DFT results

RuMnSr4O8 (space group No. 65) by r²SCAN+U and HSE06 -> optical dielectric constant 4.68, ionic dielectric constant 16.1, RI 2.16, optical anisotropy Δn 0.052, reflectance in the transparent region below the gap 0.135, electronic polarizability 25.3 Å³ per formula unit
BaSm2CoO5 (space group Immm) by r²SCAN+U and HSE06 (remark: has imaginary modes) -> optical dielectric constant 4.20, RI 2.05, optical anisotropy Δn 0.025, reflectance in the transparent region below the gap 0.118, electronic polarizability 16.1 Å³ per formula unit, highest polar longitudinal optical phonon frequency 781 cm^-1
silver aluminum disulfide (space group No. 156) by HSE06 hybrid DFT -> optical dielectric constant 6.45, RI 2.54, optical anisotropy Δn 0.151, reflectance in the transparent region below the gap 0.189, electronic polarizability 11.3 Å³ per formula unit; vs experimental value: AgAlS2 (chalcopyrite, I-42d): refractive index 2.3
Al3CuP2Se2 (space group No. 115) by HSE06 hybrid DFT -> optical dielectric constant 6.74, RI 2.60, optical anisotropy Δn 0.030, reflectance in the transparent region below the gap 0.197, electronic polarizability 26.4 Å³ per formula unit